Computed values

- BaSr4N2Se2 (space group C2/m, no. 12), fixed BaSr4N2S2 cell: r²SCAN calculated band gap 1.09 eV
- GeSi9 (space group I-4, no. 82): TASK (remark: doubtful) electron effective mass 0.26 m_e